Ba₃In₃Ge₂SbO₁₄ [P321] | r2SCAN-L | hole effective mass (harmonic mean over directions) 4.552 mₑ
ScInAlN₃ [P3̄m1] | GGA-PBEsol | hole effective mass (harmonic mean over directions) 0.617 mₑ | G_VRH 136.3 GPa | polycrystalline Young's modulus (Hill) 337.1 GPa | single-crystal elastic constant C11 407.6 GPa | single-crystal elastic constant C12 130.0 GPa
BeZnTe₂ [Cm] | GLLB-SC | hole effective mass (harmonic mean over directions) 0.299 mₑ
LiCuGa2Se4 [I-42m] | GGA-PBEsol | hole effective mass (harmonic mean over directions) 0.303 mₑ | G_VRH 23.70 GPa | polycrystalline Young's modulus (Hill) 62.08 GPa | single-crystal elastic constant C11 74.31 GPa | single-crystal elastic constant C12 46.18 GPa
Sr2CdO3 [Imm2] | OFR2 (remark: doubtful) | hole effective mass (harmonic mean over directions) 1.325 mₑ
AlInO2 [I4mm] | LDA (remark: doubtful) | hole effective mass (harmonic mean over directions) 0.772 mₑ
In₆TeS₅ [Cm] | LDA | hole effective mass (harmonic mean over directions) 0.206 mₑ
Ca₂ZrO₄ [Pbam] | r²SCAN | hole effective mass (harmonic mean over directions) 1.747 mₑ
SrCaNH [R3m] | PBEsol+D3(BJ) (remark: doubtful) | hole effective mass (harmonic mean over directions) 3.255 mₑ
NaGaSe2 [I-42d] | GGA-PBEsol | hole effective mass (harmonic mean over directions) 0.451 mₑ | single-crystal elastic constant C11 63.40 GPa | single-crystal elastic constant C12 25.10 GPa | single-crystal elastic constant C13 25.82 GPa | single-crystal elastic constant C33 24.23 GPa
InGa₄As₄Sb [Imm2] | TASK | hole effective mass (harmonic mean over directions) 0.121 mₑ
CaInLiS3 [C2/m] | r2SCAN+rVV10 (remark: doubtful) | hole effective mass (harmonic mean over directions) 0.905 mₑ
RbNaMg₂P₂ [P4mm] | r²SCAN (remark: doubtful) | hole effective mass (harmonic mean over directions) 0.755 mₑ
B₄Se₄ClF₃ [Amm2] | r2SCAN+D4 | hole effective mass (harmonic mean over directions) 0.800 mₑ | formation energy referenced to the Amm2 phases of BSeF and BSeCl 3.658 meV/atom
LaZnPO [R3̄m] | r²SCAN | hole effective mass (harmonic mean over directions) 0.423 mₑ
Cs₂Na₂STe [P4mm] | r²SCAN | hole effective mass (harmonic mean over directions) 1.164 mₑ